amorphous MoO3 slab with a surface OH density of 4.1 per nm², modeling the native oxide on molybdenum, bis(cyclopentadienyl)dimethylhafnium adsorbed, 10 Pa gas pressure, 1.46 nm² cell
functional: transition-state theory on r2SCAN+rVV10
remark: not checked against measurements; one patch of a glass that a learned potential made
log10 of the equilibrium fractional coverage by the intact molecule, ignoring reactions (250 °C): -6.4

HfO2 (hafnium oxide) (Pca21, No. 29), interstitial Ru
functional: r2SCAN with HSE06 band edges
remark: a lower state may be missing; less sure for a partly filled d or f shell; an unsure finite-size correction; the carriers may be the host's own; a charge may not be stable; the host's gap may be too narrow
transition level above valence band (+5/+4): 0.56 eV
transition level below conduction band (+5/+4): 5.53 eV

two-atom system of uncharged Pd and W in free space, lowest-energy electronic solution found, interaction potential in units of the bare nucleus–nucleus Coulomb energy
functional: scalar-relativistic r2SCAN
remark: not checked against measurements; lacks spin-orbit coupling, which matters here
screening function (1.1 Å apart): 0.00323
screening function (1.2 Å apart): 0.00216
screening function (1.3 Å apart): 0.00143
screening function (1.4 Å apart): 0.000927
screening function (1.5 Å apart): 0.000585
screening function (1.6 Å apart): 0.000352

amorphous InGaZnO4 quenched at 3 K/ps, In atom (with a share of the trapped electrons; neighbours O at 2.14, 2.22 and 2.39 Å; nearest metal Ga at 3.22 Å; 4.11 Å from the defect) at interstitial H (charge -1; as a hydroxyl; nearest metals Ga at 2.3 Å, Ga at 2.5 Å, In at 2.7 Å, In at 2.9 Å and Ga at 2.9 Å)
functional: HSE06 on r2SCAN geometries
remark: such values missed their lab check, which had only other elements; a learned potential made the glass; it may ionize in a larger cell; metals trap two of the electrons, and in HSE06 such forms are almost never as stable as charge +1; includes a lasting rearrangement of the glass; the sign means little, as η is near 1
quadrupole coupling C_Q of ¹¹⁵In: 263 MHz
field-gradient asymmetry η: 0.96

SiH3Cl adsorbed on Mo/Si-terminated tetragonal MoSi2(110)
functional: rev-vdW-DF2
shortest bond from adsorbate Si to surface Mo: 2.52 Å
shortest bond from adsorbate H to surface Mo: 1.81 Å
shortest bond from adsorbate Cl to surface Mo: 2.58 Å
longest Si-H bond length within the adsorbate: 1.76 Å
Si-Cl bond length within the adsorbate: 2.42 Å

gas-phase reaction CoH(CO)4 → CoH(CO)3 + CO
functional: a collision-limit estimate on r2SCAN-D4//PBE0-D3(BJ)
remark: not checked against measurements
log10 of an upper bound on the high-pressure rate constant in s⁻¹ (200 °C): -1.4
log10 of an upper bound on the high-pressure rate constant in s⁻¹ (300 °C): 2.0
log10 of an upper bound on the high-pressure rate constant in s⁻¹ (400 °C): 4.5

wurtzite gallium nitride, complex of interstitial H and a Ga vacancy, spin-polarized, total moment 1 μB at charge state +1 and 2 μB at charge state 0
functional: r2SCAN meta-GGA
remark: the spin is unsure; may be a broken-symmetry spin state
mass-weighted displacement ΔQ between the charge states (+1/0): 1.31 amu^½ Å
largest displacement of an atom between the charge states (+1/0): 0.09 Å

NbS (niobium monosulfide) (P-6m2, No. 187)
functional: r2SCAN + Boltzmann transport
remark: this method missed its lab check
phonon-limited resistivity at 295 K (along a): 23.3 μΩ cm
phonon-limited resistivity at 295 K (along c): 12.9 μΩ cm
phonon-limited resistivity at 295 K (averaged over directions): 18.3 μΩ cm

bare TiN(100), reaction Ru(tmm)(CO)3 → Ru(tmm)(CO)2* + CO* (Ru(tmm)(CO)3 = tricarbonyl(trimethylenemethane)ruthenium) at a full inhibitor layer of butylphosphonic acid (bound by BuPO3H2 → PC4H10O3* + ½ H2; 5.6 per nm²), less one molecule per cell,, 1.78 nm² cell, gas at 10 Pa
functional: transition-state theory on optB88-vdW//r2SCAN+rVV10
remark: not checked against measurements; from a constrained structure, not a true saddle; with estimated vibrations
Arrhenius activation energy of the reaction from the adsorbed state (250 °C): 3.95 eV
log10 of the rate constant of the reaction from the adsorbed state in s⁻¹ (250 °C): -26.7
log10 of the reaction probability per collision (250 °C): -38.7

the reaction Mo(NH2)Cl2* → MoCl2* + NH2* on Mo/N-terminated β-Mo2N(001)
functional: RPBE//rev-vdW-DF2
activation barrier from the adsorbed reactant: 0.68 eV

AlI* + * → Al* + I* on Mo(321), with * a surface site
functional: optB88-vdW//rev-vdW-DF2
remark: the same calculation in rev-vdW-DF2 missed its lab check
activation barrier from the adsorbed reactant: 0.05 eV
energy of the transition state relative to the gas-phase reactant: -3.89 eV

the gas-phase dissociation IO2⁻ → IO⁻ + O
functional: ωB97M-V//ωB97X-D3(BJ)
remark: not checked against measurements
dissociation energy at 0 K: 2.52 eV

2×1-reconstructed Si(001), otherwise H-terminated, reaction GeH4(g) → GeH3* + H* (dissociative adsorption) at the two atoms of one dimer (bare Ge and bare Ge), slab model with a 2.36 nm² lateral cell
functional: r2SCAN+rVV10
length of the new Ge-Ge bond in the product: 2.42 Å
length of the new H-Ge bond in the product: 1.54 Å

beta-silicon nitride, N-on-Si antisite defect, charge -3, C1 symmetry, local vibrational mode: the only one found about its light atoms, in a phonon gap
functional: PBEsol at r2SCAN's lattice
remark: its lab check passed, but had no case like this; further local modes may be missing; may lie within the host's longitudinal optical band
harmonic wavenumber: 774 cm-1

Al(C2H5)3 adsorbed on Al-terminated RuAl(100) precovered with 1.9 tmm per nm², 1.07 nm² cell, tmm: trimethylenemethane
functional: optB88-vdW//rev-vdW-DF2
remark: the same calculation in rev-vdW-DF2 missed its lab check on clean surfaces
adsorption energy (negative if bound): -1.71 eV
change in adsorption energy from the clean surface (positive if weaker): -0.02 eV

the reaction C6H6* → cyclo[CCHCHCHCHCH]* + H* on Ru/Si-terminated CsCl-type RuSi(110)
functional: optB88-vdW//rev-vdW-DF2
remark: not checked against measurements
reaction energy (each species adsorbed separately): 0.34 eV

oxidative addition reaction Co(CO)3 + H2 → CoH2(CO)3 in the gas phase
functional: CCSD(T)//ωB97X-D3(BJ)
remark: the same calculation in ωB97M-V missed its lab check on activation energies; a large T1 diagnostic; a lower saddle may exist; its basis overbinds saddles with such heavy atoms, so the barrier is probably too low
transition-state enthalpy at 298 K (relative to the separated reactants, doublet path, step 2 of 2): 8.6 kJ/mol

a-SiO2 (4.1 OH/nm²), pyridine adsorbed, 1.45 nm² of surface per supercell
functional: transition-state theory on ωB97M-V//r2SCAN+rVV10
remark: not checked against measurements; one patch of a glass that a learned potential made; the slab has a lower form
Arrhenius activation energy of molecular desorption (250 °C): 1.04 eV
log10 of the rate constant of molecular desorption in s⁻¹ (150 °C): 4.4
log10 of the rate constant of molecular desorption in s⁻¹ (250 °C): 6.7
log10 of the rate constant of molecular desorption in s⁻¹ (350 °C): 8.3
log10 of the rate constant of molecular desorption in s⁻¹ (450 °C): 9.5

gas-phase ligand exchange via proton transfer NbF5 + HN(CH3)2 → Nb(N(CH3)2)F4 + HF
functional: r2SCAN-D4//ωB97X-D3(BJ)
remark: the same calculation in ωB97M-V missed its lab check on activation energies; the saddle lies below the separated products
activation enthalpy at 298 K (from separated reactants, singlet path): 36.7 kJ/mol

surface reaction W(OH)F4* + H* ⟶ WF4* + H2O* on the W(110) slab
functional: harmonic transition-state theory on r2SCAN+rVV10//rev-vdW-DF2
remark: the same calculation in rev-vdW-DF2 missed its lab check on barriers; the saddle is only one stage's, and another may be higher; DFT didn't follow the whole path
log10 of the forward rate constant in s⁻¹ (200 °C, per site at unit coverages): -7.3
log10 of the forward rate constant in s⁻¹ (300 °C, per site at unit coverages): -3.7
log10 of the forward rate constant in s⁻¹ (400 °C, per site at unit coverages): -1.2
log10 of the backward rate constant in s⁻¹ (300 °C, per site at unit coverages): 4.7

dissociative ionization of gaseous LaOBr into LaBr + O⁺ + 2 e⁻ by electron impact
functional: B2GP-PLYP-D3(BJ)//ωB97X-D3(BJ)
remark: not checked against measurements; a ground state's spin is unsure
thermochemical threshold energy at 0 K: 21.26 eV

rock salt ZnO with Be on 8.33% of the cation sites, stress-free, one quasi-random Zn44Be4O48 cell
functional: HSE06 on r2SCAN+rVV10 geometries
remark: this method missed its lab check
theoretical band gap (counting any defect levels): 2.9 eV

layer of N adatoms on the Si-terminated (111) surface of CoSi2, slab area 1.12 × 10⁻¹⁴ cm² per cell
functional: optB88-vdW//rev-vdW-DF2
remark: not checked against measurements
mean formation energy per adsorbate (0.9 per nm², against N2(g)): 0.38 eV

C2H2 on the Sc/Si-terminated ScSi(010) surface (c < a < b setting)
functional: rev-vdW-DF2
remark: this method missed its lab check on binding energies; the program warned about an electronic state
harmonic free energy of adsorption at 10 Pa (200 °C): -0.85 eV
harmonic free energy of adsorption at 10 Pa (300 °C): -0.59 eV
harmonic free energy of adsorption at 10 Pa (400 °C): -0.33 eV

Sc adatom on a C15 Al2Sc(111) slab terminated by Al atoms, unreconstructed, termination with the lowest surface energy
functional: RPBE
remark: the same calculation in r2SCAN missed its lab check on pure metals' adatoms
migration barrier: 1.74 eV
activation energy of diffusion, formation plus migration (stoichiometric crystal at 300 °C): 2.13 eV

wurtzite GaN with Be on 8.33% of the cation sites and Sn on 8.33% of the cation sites, stress-free, one quasi-random Ga40Be4Sn4N48 cell
functional: r2SCAN meta-GGA
remark: not checked against measurements
electromechanical coupling kt²: 1.4 %

formation of Sc(SiCl3)Cl2 from ScCl3 and SiCl2 via gas-phase insertion
functional: ωB97X-D3(BJ)
Sc-Cl distance (reacting bond in the first reactant): 2.27 Å
Sc-Cl Mayer bond order (reacting bond in the first reactant): 1.09
Hirshfeld charge on the Sc in the first reactant: 0.70 e

proton bound to O at the head-to-tail 90° domain wall on (101) in tetragonal PbTiO3, net defect charge +1, site x = 0.5, y = 0.5, z = 0 in the nonpolar parent's cell, 89 Å² of domain boundary per defect
functional: PBEsol on r2SCAN+rVV10 geometries
remark: not checked against measurements; the periodic cell distorts the wall's potential step; uncorrected for its images' field, which can attract the wall; a lower bound
highest overall climb for the wall to pass the defect (easier direction): 0.177 eV
highest overall climb for the wall to pass the defect (harder direction): 0.191 eV

the gas-phase reaction SiH3I → SiH3 + I
functional: PBE0-D3(BJ)
bond dissociation enthalpy at 298 K: 301.0 kJ/mol
reaction entropy at 298 K and 1 bar: 127 J/(mol K)

the gas-phase reaction BMe3(AsH3) → BMe3 + AsH3
functional: ωB97M-V//PBE0-D3(BJ)
remark: this method missed its lab check; a ligand is only loosely held
bond dissociation enthalpy at 298 K: 3.8 kJ/mol
Gibbs energy of reaction at 298 K and 1 bar: -25 kJ/mol
Gibbs energy of reaction at 500 K and 1 bar: -48 kJ/mol
Gibbs energy of reaction at 700 K and 1 bar: -71 kJ/mol

gaseous GaMe3(NMe3), name: trimethyl(trimethylamine)gallium
functional: ωB97X-D3(BJ)
Ga-C distance (center to ligand): 1.995 Å
Ga-N distance: 2.173 Å
C-Ga-C angle: 116 degrees
C-Ga-N angle: 101 degrees

clean (111) surface of copper, inhibitor layer of trimethoxy(phenyl)silane (bound by SiPh(OMe)3 → SiC9H13O3* + ½ H2), 1.48 nm² of surface per supercell
functional: optB88-vdW//r2SCAN+rVV10
remark: r2SCAN+rVV10 missed its lab check on layers' densities and losses; the full layer is unfavourable at 200 °C and 100 Pa; this layer may not form
reaction energy per added molecule (from 1.3 to 2 per nm²): -0.19 eV
reaction energy per added molecule (from 2 to 2.7 per nm²): 0.25 eV